| crystal | case | method | remark | intrinsic Ec from the steepest slope of the path (forward) [MV/cm] | intrinsic coercive field from the maximum slope of the switching path, backward [MV/cm] |
|---|---|---|---|---|---|
| polar orthorhombic (Pca21) ZrO2 | (011) film at -3% biaxial strain, uniform polarization reversal through the tetragonal structure | LDA | the same calculation in r2SCAN+rVV10 missed its lab check; real films switch at far lower fields | 10.6 | 10.6 |